1. HfTiN$_{2}$ (space group P4/mmm): DFT (r2SCAN) density of states within about 0.2 eV of the Fermi level 0.389 states/eV per atom, mean Fermi velocity 7.749 10⁵ m/s
2. NbTiS$_{4}$ (space group P$\bar{6}$m2), shear strain of +1.12% between the [11$\bar{2}$0] and [1$\bar{1}$00] directions: DFT (LDA) density of states within about 0.2 eV of the Fermi level 0.535 states/eV per atom, energy relative to the unstrained cell 0.444 meV/atom, shear stress 0.698 GPa
3. Sr$_{3}$MgNi$_{4}$O$_{8}$ (space group Pmmm): PBE+U lattice constant a 3.273 Å, lattice constant b 4.061 Å, lattice constant c 15.71 Å
4. Ba$_{7}$CaPb$_{8}$O$_{24}$ (space group Pm$\bar{3}$m): SevenNet-l3i5+D3(BJ) (machine-learned potential) lowest optical phonon at the zone centre (negative if imaginary) -159.4 cm⁻¹